[r2SCAN] hexagonal La2GaAl2Pb (P-6m2): volume = 26.2 Å³ per atom
[PBEsol] tetragonal YRh2B2C (I4/mmm), at 5 GPa: volume = 11.8 Å³ per atom